DFT results

Ru (P63/mmc), Mn-Mn pair (Mn on Ru's site), 96-site supercell, 3.78 Å apart, on lattice sites 3.79 Å apart, sharing 4 host neighbours, parallel moments; r2SCAN (remark: the functionals find different magnetic states; this functional magnetizes the host in some of these cells, perhaps spuriously); local magnetic moment on Mn 3.21 μ_B